First-principles data

According to HSE, a Sn dopant on a vanadium site (Sn(V)) in LiSe2V (R3m, rhombohedral) (substituted fraction x = 1/7) (remark: doubtful: it includes the strain energy of another functional's geometry) has an energy of substitution of -2.07 eV.